{"formula": "Li2CsSb", "sg": "No. 59", "xc": "PBEsol", "isotropic shear modulus μ (Hill approximation) [GPa]": 10.37, "E_Hill [GPa]": 25.80, "ν (Hill average)": 0.244, "longitudinal acoustic velocity (polycrystalline average) [km s⁻¹]": 2.906, "isotropic aggregate V_S [km s⁻¹]": 1.690}
{"formula": "ordered Mg0.25Cd0.75S0.5Se0.5", "sg": "No. 160", "case": "neutral Mg vacancy defect (Vac_Mg), 32-atom simulation cell, with respect to the elemental phases", "xc": "PET-OMat-S (machine-learned potential)", "defect formation energy [eV]": 5.0}
{"formula": "CuCoCa2N2", "sg": "No. 47", "case": "Ni-on-Co substitution (Ni_Co), 1 out of 4", "xc": "r2SCAN", "cell parameter a [angstrom]": 3.532, "b-axis lattice constant [angstrom]": 3.694, "lattice constant c [angstrom]": 6.891, "mean distance between the dopant and its 2 nearest neighbours [angstrom]": 1.782, "change in average atomic volume [%]": -0.340}
{"formula": "YNi4Sb2", "sg": "P42/mnm", "case": "(100) surface, 7.4 Å film", "xc": "HISS+SOC", "theoretical energy band gap [eV]": 0.0}
{"formula": "ordered ReS0.5Se1.5", "sg": "No. 2", "xc": "r2SCAN+D3(BJ)-ATM+SOC", "remark": "doubtful: it includes the strain energy of another functional's geometry", "formation energy [eV/atom]": -0.5}
{"formula": "GaI2 (100) surface", "sg": "No. 5", "case": "thickness t = 8.2 Å", "xc": "rMS-RPBEl", "E_vac − E_CBM [eV]": 3.5}
{"formula": "VGaO3", "sg": "P63/mmc", "case": "In substituting for Ga, 1 in 8", "xc": "r2SCAN", "cell parameter a [angstrom]": 3.217, "lattice constant c [angstrom]": 11.79, "mean distance between the dopant and its 5 nearest neighbours [angstrom]": 2.041, "change in average atomic volume [%]": 2.140}
{"formula": "ordered GeSe0.25Te0.125S0.625", "sg": "No. 8", "xc": "HSE06", "remark": "doubtful", "median optical transition energy [eV]": 2.232}
{"formula": "Mo3W2Nb4 (11-20) surface", "sg": "No. 164", "case": "thickness t = 4.5 Å", "xc": "HISS", "DOS near E_F (about ±0.2 eV) [states/eV per atom]": 1.051}
{"formula": "IrScY", "sg": "No. 62", "xc": "r2SCAN", "formation energy [eV/atom]": -0.9}
{"formula": "AlAg2Te3", "sg": "No. 9", "case": "Sb-on-Te substitution (Sb_Te) (site 3 of 3), 1 out of 18", "xc": "r2SCAN+SOC", "remark": "doubtful: the cells may differ in a second way, such as a distortion that only some of them made, so their differences needn't come from the stated change", "DOS near E_F (about ±0.4 eV) [states/eV per atom]": 0.271}
{"formula": "AlMn", "sg": "No. 221", "case": "Bi-on-Mn substitution (Bi_Mn), 1 out of 16", "xc": "PET-OMat-S (machine-learned potential)", "substitutional energy [eV]": 4.3}
{"formula": "Au2CuPt2Ba", "sg": "No. 66", "xc": "r2SCAN", "D_calc [g cm⁻³]": 13.67, "mean nearest-neighbour (NN) spacing [angstrom]": 2.796, "cell parameter a [angstrom]": 5.488, "b-axis lattice constant [angstrom]": 9.967, "lattice constant c [angstrom]": 8.748, "mean separation ⟨d⟩ between gold and its 8 closest neighbors [angstrom]": 2.782}
{"formula": "Sn2BaTe3", "sg": "No. 15", "xc": "PET-OMat-S (machine-learned potential)", "lowest zone-center optical phonon frequency (negative if imaginary) [cm^-1]": 25.63}
{"formula": "Co7Al", "sg": "Fm-3m", "case": "neutral B interstitial, 32-atom cell, Al-rich", "xc": "PBEsol", "defect formation energy [eV]": 0.5}
{"formula": "SnNiCuAg (10-10) surface", "sg": "No. 166", "case": "thickness t = 6.3 Å", "xc": "PBEsol", "work function Φ [eV]": 4.6}
{"formula": "Mg5SrP4 (11-20) surface", "sg": "No. 164", "case": "thickness t = 6.3 Å", "xc": "PBEsol", "ionization energy [eV]": 4.5}
{"formula": "Sn2Hf3S2Se8", "sg": "No. 164", "case": "Sb-on-Sn substitution (Sb_Sn), 1 out of 6", "xc": "r2SCAN+D3(BJ)", "substitutional energy [eV]": 1.0}
{"formula": "InSbSe3", "case": "neutral Sb vacancy in a sheet, 20-atom cell", "xc": "PBEsol", "remark": "doubtful", "work function Φ [eV]": 5.6}
{"formula": "IrRhNi2Al4", "case": "(11-20) film, about 8 Å thick ({110} on the underlying cubic axes), with Co for the outermost Al", "xc": "HSE06", "remark": "doubtful", "work function Φ [eV]": 4.5}
{"formula": "Rh3In4", "sg": "R-3m", "case": "(0001) surface, 14.5 Å film", "xc": "r2SCAN+SOC", "DOS near E_F (about ±0.2 eV) [states/eV per atom]": 0.463}
{"formula": "Sb2OSSe", "sg": "No. 12", "case": "isolated sheet, 1L", "xc": "r2SCAN+D3(BJ)", "formation energy [eV/atom]": -0.6}
{"formula": "NiPt2Co", "case": "(100) surface slab, thickness ≈ 9 Å, indexed as {110} in the underlying tetragonal cell, Ru substituted for the outermost Pt", "xc": "HSE06", "DOS near E_F (about ±0.2 eV) [states/eV per atom]": 0.318, "near-E_F spin polarization [%]": -15.35, "largest local magnetic moment (spin contribution) [Bohr magnetons]": 2.408}
{"formula": "GaZn2NiIr2Zr3", "sg": "No. 8", "case": "Hf-on-Zr substitution (Hf_Zr) (site 1 of 2), 1 out of 9", "xc": "r2SCAN", "DOS near E_F (about ±0.4 eV) [states/eV per atom]": 0.612}
{"formula": "LaSO (110) surface", "sg": "No. 64", "case": "thickness t = 10.7 Å", "xc": "PBEsol", "E_vac − E_CBM [eV]": 1.8}
{"formula": "Al3B5N5P3", "sg": "No. 8", "case": "isolated sheet, 1L", "xc": "r2SCAN+D3(BJ)", "hole effective mass m_h* harmonically averaged over directions [m_0]": 0.308}
{"formula": "SnNi2LaP", "sg": "No. 129", "xc": "PBEsol", "DOS near E_F (about ±0.2 eV) [states/eV per atom]": 0.612}
{"formula": "Zr4Mg5 (110) surface", "sg": "No. 139", "case": "thickness t = 13.9 Å", "xc": "r2SCAN", "γ_surf [J/m^2]": 1.9}
{"formula": "BiPd3Ca", "sg": "No. 74", "case": "neutral Bi on the Ca site (Bi_Ca), supercell size: 30 atoms", "xc": "r2SCAN", "mean outward displacement of first-shell atoms from the defect site [angstrom]": -0.073, "largest host-atom relaxation distance [angstrom]": 0.277}
{"formula": "ordered Sn2CdTe2.5S0.5", "sg": "No. 65", "xc": "PBEsol", "theoretical energy band gap [eV]": 0.0}
{"formula": "NiZrSi (001) surface", "sg": "No. 129", "case": "thickness t = 6.3 Å", "xc": "LDA", "remark": "doubtful: it includes the strain energy of another functional's geometry", "γ_surf [J/m^2]": 2.0}
{"formula": "cubic NaO3Cl (110) surface", "case": "thickness t = 9.3 Å", "xc": "r2SCAN", "ionization energy [eV]": 6.8}